First-principles data

An interstitial Ta atom (Taᵢ) in ordered Mg₀.₁₂₅Zn₀.₈₇₅Se (No. 216) (alloy with an ordered atomic arrangement) was studied in DD-RSH-CAM (remark: a lower state may be missing; this method missed its lab check on levels), where its E_ZPL (electron capture, initial charge +3) equals 2.53 eV, its relaxation energy for electron capture in charge state +3 equals 0.26 eV, its average phonon energy ⟨ħω⟩ for electron trapping at a defect of charge +3 equals 27 meV, its lower limit of the Huang-Rhys parameter for electron capture at q = +3 equals 9.6, its classical barrier height Eb for radiationless electron capture at defect charge +3 equals 5.06 eV and its peak emission energy Eem for electron capture at charge +3 (if radiative) equals 2.27 eV. An interstitial Mg atom (Mgᵢ) in ordered GeSe₀.₂₅S₀.₇₅ (No. 2) (alloy with an ordered atomic arrangement) was studied in r²SCAN+rVV10 with HSE06 band edges (remark: a lower state may be missing), where its zero-phonon transition energy for hole capture by the q = +1 defect equals 1.06 eV and its Franck–Condon shift for hole capture at charge +1 equals 0.66 eV. Within r²SCAN with HSE06 band edges, an interstitial W atom (Wᵢ) in ordered In₀.₂₅Al₀.₇₅As (No. 215) (alloy with an ordered atomic arrangement) (remark: a lower state may be missing) is found to have a zero-phonon transition energy for hole capture by the q = 0 defect of 1.11 eV, a Franck–Condon shift for hole capture at charge 0 of 0.16 eV, an average phonon energy for hole capture in charge state 0 of 33 meV, a Huang–Rhys factor S (lower bound, hole capture, q = 0) of 5.0, a ΔEb (classical, nonradiative hole capture, q = 0) of 1.36 eV and an emission FWHM at room temperature for hole capture in charge state 0 of 0.23 eV. Within r²SCAN with HSE06 band edges, a Co substitutional on Nb (Co_{Nb}) in ζ-niobium pentoxide (remark: a charge may not be stable; this method missed its lab check on levels) is found to have an E_ZPL (electron capture, initial charge -1) of 2.29 eV, a relaxation energy for electron capture in charge state -1 of 0.87 eV, an average phonon energy ⟨ħω⟩ for electron trapping at a defect of charge -1 of 69 meV, a lower limit of the Huang-Rhys parameter for electron capture at q = -1 of 12.7, a classical barrier height Eb for radiationless electron capture at defect charge -1 of 0.57 eV and an emission FWHM at room temperature for electron capture in charge state -1 of 0.62 eV. Within HSE06, a Rh substitutional on Cd (Rh_{Cd}) in wurtzite cadmium selenide (No. 186) is found to have an E_ZPL (electron capture, initial charge +1) of 1.37 eV, a relaxation energy for electron capture in charge state +1 of 0.30 eV, an average phonon energy ⟨ħω⟩ for electron trapping at a defect of charge +1 of 21 meV, a lower limit of the Huang-Rhys parameter for electron capture at q = +1 of 14.2, a classical barrier height Eb for radiationless electron capture at defect charge +1 of 0.93 eV and a peak emission energy Eem for electron capture at charge +1 (if radiative) of 1.06 eV. Within r²SCAN with HSE06 band edges, a Pb substitutional on Al (Pb_{Al}) in rhombohedral lanthanum aluminate (remark: this method missed its lab check on levels) is found to have a zero-phonon transition energy for hole capture by the q = -1 defect of 3.54 eV, a Franck–Condon shift for hole capture at charge -1 of 1.17 eV, an average phonon energy for hole capture in charge state -1 of 54 meV, a Huang–Rhys factor S (lower bound, hole capture, q = -1) of 21.7, a ΔEb (classical, nonradiative hole capture, q = -1) of 1.19 eV and an emission FWHM at room temperature for hole capture in charge state -1 of 0.67 eV. Substitutional Nb (Nb_{Ge}) in alpha-germanium was studied in HSE06 (remark: an unsure finite-size correction; this method missed its lab check on levels), where its E_ZPL (electron capture, initial charge 0) equals 0.59 eV. Within HSE06, Ge on P's site in Ga3AlP4 (P-43m) (an ordered alloy) (remark: not checked against measurements) is found to have an E_ZPL (electron capture, initial charge 0) of 1.81 eV, a relaxation energy for electron capture in charge state 0 of 0.33 eV, an average phonon energy ⟨ħω⟩ for electron trapping at a defect of charge 0 of 37 meV, a lower limit of the Huang-Rhys parameter for electron capture at q = 0 of 9.0, a classical barrier height Eb for radiationless electron capture at defect charge 0 of 1.62 eV and a peak emission energy Eem for electron capture at charge 0 (if radiative) of 1.47 eV. Within HSE06, a Cu substitutional on Si (Cu_{Si}) in ordered Ge₀.₂₅Si₀.₇₅ (No. 115) (ordered alloy, host site 2g (neighbors: 2 × Si, 2 × Ge, ⟨d⟩ = 2.38 Å)) (remark: this method missed its lab check on levels) is found to have a zero-phonon transition energy for hole capture by the q = -1 defect of 0.46 eV, a Franck–Condon shift for hole capture at charge -1 of 0.09 eV, an average phonon energy for hole capture in charge state -1 of 34 meV, a Huang–Rhys factor S (lower bound, hole capture, q = -1) of 2.7, a ΔEb (classical, nonradiative hole capture, q = -1) of 0.38 eV and an Eem (radiative h⁺ capture, initial charge -1) of 0.37 eV. A Cr substitutional on Ce (Cr_{Ce}) in fluorite ceria was studied in r²SCAN with HSE06 band edges (remark: a charge may not be stable; this method missed its lab check on levels), where its zero-phonon transition energy for hole capture by the q = 0 defect equals 1.88 eV, its Franck–Condon shift for hole capture at charge 0 equals 1.02 eV, its average phonon energy for hole capture in charge state 0 equals 52 meV, its ΔEb (classical, nonradiative hole capture, q = 0) equals 0.19 eV and its emission FWHM at room temperature for hole capture in charge state 0 equals 0.62 eV. Within DD-RSH-CAM, interstitial Si in BN (F-43m) (remark: a lower state may be missing; the guest may have taken a host atom's site; this method missed its lab check on levels) is found to have an E_ZPL (electron capture, initial charge +2) of 3.51 eV, a relaxation energy for electron capture in charge state +2 of 1.23 eV, an average phonon energy ⟨ħω⟩ for electron trapping at a defect of charge +2 of 82 meV, a lower limit of the Huang-Rhys parameter for electron capture at q = +2 of 15.0, a classical barrier height Eb for radiationless electron capture at defect charge +2 of 1.06 eV and a peak emission energy Eem for electron capture at charge +2 (if radiative) of 2.28 eV. Within DD-RSH-CAM, a Re substitutional on Zn (Re_{Zn}) in zinc-blende ZnSe is found to have an E_ZPL (electron capture, initial charge +2) of 2.41 eV, a relaxation energy for electron capture in charge state +2 of 0.24 eV, an average phonon energy ⟨ħω⟩ for electron trapping at a defect of charge +2 of 24 meV, a lower limit of the Huang-Rhys parameter for electron capture at q = +2 of 10.1, a classical barrier height Eb for radiationless electron capture at defect charge +2 of 4.80 eV and a peak emission energy Eem for electron capture at charge +2 (if radiative) of 2.16 eV. Within HSE06, Ta on In's site in InAl3P4 (P-43m) (an ordered alloy) is found to have a zero-phonon transition energy for hole capture by the q = 0 defect of 1.25 eV, a Franck–Condon shift for hole capture at charge 0 of 0.16 eV, an average phonon energy for hole capture in charge state 0 of 44 meV, a Huang–Rhys factor S (lower bound, hole capture, q = 0) of 3.5, a ΔEb (classical, nonradiative hole capture, q = 0) of 1.94 eV and an Eem (radiative h⁺ capture, initial charge 0) of 1.10 eV. Within r²SCAN with HSE06 band edges, an interstitial P atom (Pᵢ) in zircon-type ZrSiO₄ (remark: a lower state may be missing) is found to have a zero-phonon transition energy for hole capture by the q = -1 defect of 3.80 eV, a Franck–Condon shift for hole capture at charge -1 of 1.17 eV, an average phonon energy for hole capture in charge state -1 of 65 meV, a Huang–Rhys factor S (lower bound, hole capture, q = -1) of 17.9, a ΔEb (classical, nonradiative hole capture, q = -1) of 1.49 eV and an emission FWHM at room temperature for hole capture in charge state -1 of 0.70 eV. Within HSE06, an interstitial Ta atom (Taᵢ) in luzonite Ga₀.₇₅Al₀.₂₅As (No. 215) (alloy with an ordered atomic arrangement) (remark: a lower state may be missing; this method missed its lab check on levels) is found to have a zero-phonon transition energy for hole capture by the q = +1 defect of 0.91 eV, a Franck–Condon shift for hole capture at charge +1 of 0.16 eV, an average phonon energy for hole capture in charge state +1 of 24 meV, a Huang–Rhys factor S (lower bound, hole capture, q = +1) of 6.9, a ΔEb (classical, nonradiative hole capture, q = +1) of 0.84 eV and an Eem (radiative h⁺ capture, initial charge +1) of 0.74 eV. Si on O's site in Dy2O3 (Ia-3) was studied in DD-RSH-CAM, where its zero-phonon transition energy for hole capture by the q = +4 defect equals 3.37 eV and its Franck–Condon shift for hole capture at charge +4 equals 3.01 eV. An interstitial Mn atom (Mnᵢ) in HfO₂ (hafnium oxide) (No. 29) was studied in DD-RSH-CAM (remark: a lower state may be missing; this method missed its lab check on levels), where its E_ZPL (electron capture, initial charge +3) equals 4.38 eV, its relaxation energy for electron capture in charge state +3 equals 1.68 eV, its average phonon energy ⟨ħω⟩ for electron trapping at a defect of charge +3 equals 80 meV, its lower limit of the Huang-Rhys parameter for electron capture at q = +3 equals 21.1, its classical barrier height Eb for radiationless electron capture at defect charge +3 equals 1.09 eV and its peak emission energy Eem for electron capture at charge +3 (if radiative) equals 2.70 eV. A Rh substitutional on Ga (Rh_{Ga}) in ordered Ga₀.₅Al₀.₅Sb (No. 115) (alloy with an ordered atomic arrangement) was studied in r²SCAN+rVV10 with HSE06 band edges (remark: a lower state may be missing), where its zero-phonon transition energy for hole capture by the q = -1 defect equals 0.71 eV, its Franck–Condon shift for hole capture at charge -1 equals 0.11 eV, its average phonon energy for hole capture in charge state -1 equals 19 meV, its Huang–Rhys factor S (lower bound, hole capture, q = -1) equals 6.0, its ΔEb (classical, nonradiative hole capture, q = -1) equals 0.80 eV and its emission FWHM at room temperature for hole capture in charge state -1 equals 0.18 eV. Within DD-RSH-CAM, an Ir substitutional on Be (Ir_{Be}) in wurtzite beryllium oxide is found to have an E_ZPL (electron capture, initial charge +1) of 6.49 eV, a relaxation energy for electron capture in charge state +1 of 2.27 eV, an average phonon energy ⟨ħω⟩ for electron trapping at a defect of charge +1 of 78 meV, a lower limit of the Huang-Rhys parameter for electron capture at q = +1 of 29.2, a classical barrier height Eb for radiationless electron capture at defect charge +1 of 1.96 eV and a peak emission energy Eem for electron capture at charge +1 (if radiative) of 4.22 eV. Interstitial Cu in Zn2SnO4 (P4122) was studied in DD-RSH-CAM (remark: a lower state may be missing; this method missed its lab check on levels), where its zero-phonon transition energy for hole capture by the q = +1 defect equals 3.98 eV, its Franck–Condon shift for hole capture at charge +1 equals 1.75 eV, its average phonon energy for hole capture in charge state +1 equals 44 meV, its ΔEb (classical, nonradiative hole capture, q = +1) equals 0.71 eV, its Eem (radiative h⁺ capture, initial charge +1) equals 2.23 eV and its emission FWHM at room temperature for hole capture in charge state +1 equals 0.78 eV. Within HSE06, a vanadium substitutional on Li in ferroelectric lithium tantalate (remark: this method missed its lab check on levels) is found to have an E_ZPL (electron capture, initial charge +3) of 2.90 eV, a relaxation energy for electron capture in charge state +3 of 1.24 eV, an average phonon energy ⟨ħω⟩ for electron trapping at a defect of charge +3 of 80 meV, a lower limit of the Huang-Rhys parameter for electron capture at q = +3 of 15.5, a classical barrier height Eb for radiationless electron capture at defect charge +3 of 0.56 eV and a peak emission energy Eem for electron capture at charge +3 (if radiative) of 1.66 eV. Within r²SCAN+rVV10 with HSE06 band edges, Ba on Mo's site in 2H-MoSe2 (P63/mmc) is found to have a zero-phonon transition energy for hole capture by the q = -2 defect of 0.88 eV, a Franck–Condon shift for hole capture at charge -2 of 0.03 eV and an emission FWHM at room temperature for hole capture in charge state -2 of 0.09 eV. Within r²SCAN with HSE06 band edges, a Fe substitutional on Al (Fe_{Al}) in CuAu-I Ga₀.₅Al₀.₅As (alloy with an ordered atomic arrangement) (remark: this method missed its lab check on levels) is found to have an E_ZPL (electron capture, initial charge 0) of 0.93 eV. A Ba substitutional on Y (Ba_{Y}) in YAl₃N₄ (yttrium aluminum nitride) (No. 8) (alloy with an ordered atomic arrangement) was studied in r²SCAN with HSE06 band edges (remark: this method missed its lab check on levels), where its E_ZPL (electron capture, initial charge 0) equals 2.15 eV, its relaxation energy for electron capture in charge state 0 equals 0.62 eV, its average phonon energy ⟨ħω⟩ for electron trapping at a defect of charge 0 equals 57 meV, its lower limit of the Huang-Rhys parameter for electron capture at q = 0 equals 10.9, its classical barrier height Eb for radiationless electron capture at defect charge 0 equals 0.93 eV and its emission FWHM at room temperature for electron capture in charge state 0 equals 0.50 eV.